Computed values

elementary step CHCCHCHCCH* + O* → CHCCHCHCC* + OH* on Mo(111) | optB88-vdW//rev-vdW-DF2 (remark: not checked against measurements) | reaction energy with each species adsorbed separately: 0.34 eV
cyclo[C(CH<sub>2</sub>)CCCCHCH]* + O* → cyclo[C(CH)CCCCHCH]* + OH* on Ru(10-15) | rev-vdW-DF2 (remark: not checked against measurements) | reaction energy with each species adsorbed separately: 0.47 eV
dried amorphous SiO<sub>2</sub> with 1.4 × 10¹⁴ free OH/cm² and strained, exposed surface Si, reaction MoOCl4 → MoOCl2* + Cl* + Cl* (in which further bonds part too, opening one of the surface's Si-O bonds), simulation cell cross-section 1.45 nm² | ωB97M-V//r2SCAN+rVV10 (remark: not checked against measurements; one patch of a glass that a learned potential made; other bonds change too; the slab has a lower form) | ΔE<sub>rxn</sub> (separated reactants → adsorbed products): -3.76 eV